Computed values

Task: estimate the rVV10 result for a neutral N interstitial in VSiSb (space group P4/nmm) (24-atom cell).
Answer: density of states within about 0.4 eV of the Fermi level 0.427 states/eV per atom

Q: What does DFT-r2SCAN give for AsIn$_{4}$S$_{4}$Sb$_{3}$Sn$_{4}$ (space group #160)?
A: The density of states within about 0.4 eV of the Fermi level is 0.088 states/eV per atom and the energy of mixing from InSbSnS and InAsSnS in the R3m structure is 2.254 meV/atom.

Task: estimate the DFT-PBEsol result for Li$_\text{Pt}$ in tetragonal Pt$_{2}$Si (1 in 32).
Answer: density of states within about 0.4 eV of the Fermi level 0.300 states/eV per atom

Q: What does r²SCAN+rVV10 give for V substituting for Cr (14-fold site) in Cr (space group Pm-3n) (1 in 32)?
A: The density of states within about 0.4 eV of the Fermi level is 0.683 states/eV per atom.

Q: What does DFT-HSE06 give for Nb substituting for Ta in TaMnPt2 (space group I4/mmm) (1 in 9)?
A: The density of states within about 0.4 eV of the Fermi level is 0.412 states/eV per atom, the spin polarisation near the Fermi level is -41.86 %, the net spin moment of the cell is 29.61 μB and the largest spin moment on one atom is 3.939 μB.

Task: estimate the DFT-r2SCAN result for Se$_\text{Mo}^{×}$ in MoNbS$_{2}$Se$_{2}$ (space group #187) (24-atom cell).
Answer: density of states within about 0.4 eV of the Fermi level 0.523 states/eV per atom

Q: What does mTASK give for Sr$_{2}$In intermetallic (space group #139)?
A: The density of states within about 0.4 eV of the Fermi level is 0.552 states/eV per atom.

Q: What does DFT-r2SCAN give for Ru$_\text{i}^{×}$ in RuNiAl$_{12}$ intermetallic (space group #38) (28-atom cell)?
A: The density of states within about 0.4 eV of the Fermi level is 0.355 states/eV per atom.

Task: estimate the TM result for Ta$_{5}$W intermetallic (space group #65).
Answer: density of states within about 0.4 eV of the Fermi level 1.109 states/eV per atom

Task: estimate the DFT-r2SCAN result for Li$_\text{Pd}$ (next to 8 Pd and 4 Pt) in Pt$_{2}$Pd$_{3}$ intermetallic (space group #139) (1 in 15).
Answer: density of states within about 0.4 eV of the Fermi level 1.439 states/eV per atom

Q: What does r²SCAN+SOC give for V$_\text{Mg}^{×}$ (site 2 of 5) in Mg$_{15}$Sb (magnesium antimonide) (space group #187) (48-atom cell)?
A: The density of states within about 0.4 eV of the Fermi level is 0.375 states/eV per atom.

Task: estimate the HSE12s result for La$_{2}$Rh$_{3}$GaSi$_{4}$ (lanthanum rhodium gallium silicide) (space group #115).
Answer: density of states within about 0.4 eV of the Fermi level 0.435 states/eV per atom

Task: estimate the DFT-PBEsol result for CaCr$_{3}$Ni$_{3}$P$_{6}$Sr$_{2}$ (space group #22).
Answer: density of states within about 0.4 eV of the Fermi level 0.647 states/eV per atom and energy of mixing from SrCrNiP2 and CaCrNiP2 in the I-4m2 structure 9.259 meV/atom

Task: estimate the AM05 result for B$_\text{i}^{×}$ in CaYIr$_{4}$ intermetallic (space group #216) (24-atom cell).
Answer: density of states within about 0.4 eV of the Fermi level 0.707 states/eV per atom

Task: estimate the r²SCAN+D3(BJ)+SOC result for TaMoN (tantalum molybdenum nitride) (space group #129).
Answer: density of states within about 0.4 eV of the Fermi level 0.254 states/eV per atom

Q: What does GAM give for V$_\text{Sn}^{×}$ in Y$_{2}$InSn$_{2}$ intermetallic (space group #127) (30-atom cell)?
A: The density of states within about 0.4 eV of the Fermi level is 0.555 states/eV per atom.

Q: What does DFT-HSE06 give for ordered Zr$_{0.75}$Ti$_{0.25}$N (space group #139)?
A: The density of states within about 0.4 eV of the Fermi level is 0.313 states/eV per atom.

Q: What does r²SCAN+SOC give for Ba3Nb2S7 (space group I4/mmm)?
A: The density of states within about 0.4 eV of the Fermi level is 0.262 states/eV per atom.

Task: estimate the DFT-PBEsol result for La2Au3GaAl4 (space group C222).
Answer: density of states within about 0.4 eV of the Fermi level 0.456 states/eV per atom

Task: estimate the r²SCAN+SOC result for Sc$_\text{i}^{×}$ in Sb$_{3}$Sc$_{4}$Se (space group #65) (32-atom cell).
Answer: density of states within about 0.4 eV of the Fermi level 0.405 states/eV per atom

Q: What does r²SCAN+SOC give for Na$_\text{Li}$ in LiRuO$_{3}$ (lithium ruthenium oxide) (space group #167) (1 in 8) (remark: doubtful: a missing or small moment may come from starting with too little spin, or none)?
A: The density of states within about 0.4 eV of the Fermi level is 0.609 states/eV per atom.

Task: estimate the r²SCAN+SOC result for Y$_{2}$Sc$_{2}$CdIn$_{11}$ intermetallic (space group #8) (far pair).
Answer: density of states within about 0.4 eV of the Fermi level 0.399 states/eV per atom

Task: estimate the DFT-r2SCAN result for Sc5Pt4Ga (space group P4/mmm).
Answer: density of states within about 0.4 eV of the Fermi level 0.553 states/eV per atom

Task: estimate the optB88-vdW result for a neutral Te-on-Nb antisite in 2H-NbTe2 (space group P63/mmc) (24-atom cell).
Answer: density of states within about 0.4 eV of the Fermi level 0.641 states/eV per atom

Q: What does HSE12s give for Sn$_\text{In}$ in Ti$_{2}$InN (titanium indium nitride) (space group #194) (1 in 8)?
A: The density of states within about 0.4 eV of the Fermi level is 0.380 states/eV per atom.

Task: estimate the vdW-DF3-opt2 result for V$_\text{Zn}^{×}$ (site 2 of 2) in Ag$_{12}$Zn$_{3}$Al intermetallic (space group #123) (32-atom cell).
Answer: density of states within about 0.4 eV of the Fermi level 0.296 states/eV per atom

Q: What does AM05 give for V$_\text{La}^{×}$ in LaRhGa intermetallic (space group #194) (24-atom cell) (remark: doubtful: the average over energy may be far from the value at the Fermi level itself, and can even change the other way)?
A: The density of states within about 0.4 eV of the Fermi level is 0.706 states/eV per atom.

Q: What does DFT-r2SCAN give for Te$_\text{Se}$ in AgInSe$_{2}$ (silver indium selenide) (space group #166) (1 in 26)?
A: The density of states within about 0.4 eV of the Fermi level is 0.305 states/eV per atom.

Q: What does vdW-DF give for AgCu2I4 (space group P-42m)?
A: The density of states within about 0.4 eV of the Fermi level is 0.792 states/eV per atom.

Task: estimate the DFT-PBEsol result for Ti$_{5}$WMn$_{4}$ intermetallic (space group #123).
Answer: density of states within about 0.4 eV of the Fermi level 1.220 states/eV per atom

Q: What does HISS give for cubic perovskite BaNbO$_{3}$ (space group #221) (remark: doubtful)?
A: The density of states within about 0.4 eV of the Fermi level is 0.247 states/eV per atom.

Q: What does DFT-r2SCAN give for Ru$_\text{Fe}$ in ScFe$_{4}$Al$_{8}$ intermetallic (space group #139) (1 in 8)?
A: The density of states within about 0.4 eV of the Fermi level is 0.450 states/eV per atom, the spin polarisation near the Fermi level is -30.97 %, the net spin moment of the cell is 11.89 μB and the largest spin moment on one atom is 2.028 μB.